When WTiS3Se in R3m is calculated with HSE06+D3(BJ), the density of states N(E) averaged over approximately E_F ± 0.2 eV is 0.194 states/eV per atom.
We ran r2SCAN on GaSiP in R3m and found that its directional harmonic mean hole mass ⟨1/m_h*⟩⁻¹ is 0.271 m_0, its G_VRH is 60.96 GPa, its isotropic Young's modulus in the Voigt–Reuss–Hill (VRH) scheme is 148.9 GPa, its C11 is 176.3 GPa and its C12 is 52.11 GPa.
We ran PBEsol on AlCuNiSc in P-3m1 (remark: without LO-TO splitting) and found that its highest-frequency Γ mode without LO–TO splitting is 340 cm-1.
We ran WC on Cs3SF in Pm-3m and found that its calculated lowest direct bandgap is 2.109 eV.
When FeGe2 in P4/mmm (spins alternating (100) planes) is calculated with r2SCAN, the magnetic moment per atom is 0.00 μB/atom.
We ran HSE06+BSE on lead(II) metasilicate (PbSiO3) in Pmmn and found that its median of the energy distribution of optical transitions is 6.888 eV.
We ran PET-OMat-S (machine-learned potential) on Al4CdP4Te in R3m and found that its ΔH_f is -0.50 eV per atom.
We ran rVV10 on C16H11ClO in P1 (+0.5% biaxial strain in the (001) plane) and found that its directional harmonic mean hole mass ⟨1/m_h*⟩⁻¹ is 2.622 m_0, its strain-induced change in total energy is 0.041 meV/atom and its ⟨σ_∥⟩ (tension positive) is 0.094 GPa.
We ran r2SCAN+D3(BJ)-ATM on C6H4F4Br2As2 in P-1 and found that its calculated lowest direct bandgap is 2.558 eV.
When MnO3Cl in Cmc21 (at 6 GPa) is calculated with HISS, the calculated electronic band gap is 3.23 eV.
We ran r2SCAN on NiIn2O4 in Fd-3m (spins ferromagnetic) and found that its cell parameter a is 8.919 Å, its crystallographic density D_x is 6.596 g cm⁻³ and its ⟨d_NN⟩ is 2.056 Å.
When neptunium(III) bromide (NpBr3) in P63/m (+2.4% biaxial strain in the (0001) plane, other dimensions held) is calculated with PBEsol, the maximum local spin moment is 3.790 Bohr magnetons, the strain-induced change in total energy is 6.433 meV/atom and the ⟨σ_∥⟩ (tension positive) is 1.399 GPa.
When AgIn4Ni in P4/mmm is calculated with PBEsol, the ΔH_f is 0.00 eV per atom.
When AuNa3Te2 in I4132 is calculated with PBEsol, the calculated electronic band gap is 2.07 eV.
We ran PBEsol on Fe2MnSiGe in Pmm2 and found that its mean atomic volume is 12.3 Å³/atom.
We ran HSE06 on cesium tetrafluoromanganate(II) (Cs2MnF4) in I4/mmm and found that its Debye temperature from elastic wave velocities is 215.9 K.
We ran r2SCAN+rVV10 on W5Se8Te2 in P3m1 and found that its mean atomic volume is 21.9 Å³/atom.
We ran rev-vdW-DF2 on MgV2O2F8 in C2/m (+2% biaxial strain in the (001) plane) and found that its strain-induced change in total energy is 1.970 meV/atom and its ⟨σ_∥⟩ (tension positive) is 1.431 GPa.
We ran MS2 on MoTa2Ge2Si4 in C2 (at 12 GPa) and found that its density of states N(E) averaged over approximately E_F ± 0.2 eV is 0.305 states/eV per atom.
When In3AlCd2Se8 in R-3m is calculated with r2SCAN, the directional harmonic mean hole mass ⟨1/m_h*⟩⁻¹ is 0.920 m_0.
We ran DSH on ruthenium tetraoxide (RuO4) in C2/c (at 2 GPa) and found that its calculated lowest direct bandgap is 5.189 eV.
When MnCa2SbO6 in C2/m is calculated with LDA (remark: not the ground state), the maximum local spin moment is 3.768 Bohr magnetons.
When LaO2 in P42/mnm is calculated with PBEsol, the mean atomic volume is 16.0 Å³/atom.
When Al4S4SeTe in C2/m (on the lattice of Ga4S4SeTe) is calculated with HSE06, the calculated electronic band gap is 0.00 eV.
When BiIn3Cu4 in C2/m is calculated with PET-MAD-S 1.6 (machine-learned potential), the bulk modulus B_0 is 77 GPa.
When CoPtMo in Cmmm is calculated with OFR2 (remark: doubtful: it includes the strain energy of another functional's geometry), the ΔH_f is -0.07 eV per atom.
We ran r2SCAN on InCu3Ag in P-1 and found that its density of states N(E) averaged over approximately E_F ± 0.2 eV is 0.283 states/eV per atom.
We ran PBEsol on Ag2SiSe3 in Cmc21 (remark: doubtful) and found that its total (electronic + ionic) dielectric constant is 12.5.
We ran MACE-MPA-0 (machine-learned potential) on Sn2ZrPbO7 in P21/m and found that its lowest optical phonon frequency at Γ (imaginary shown as negative) is 18.34 cm-1.
We ran HSE06 on CdK2SiTe4 in I-42m (+2% biaxial strain in the (110) plane) and found that its mean atomic volume is 35.0 Å³/atom.
We ran PBEsol on pentatungsten trisilicide (W5Si3) in I4/mcm (-0.8% biaxial strain in the (110) plane) and found that its density of states N(E) averaged over approximately E_F ± 0.4 eV is 0.552 states/eV per atom, its strain-induced change in total energy is 2.984 meV/atom and its ⟨σ_∥⟩ (tension positive) is -4.336 GPa.
We ran r2SCAN+SOC on GaSc2Sb in Cmcm and found that its mean atomic volume is 22.8 Å³/atom.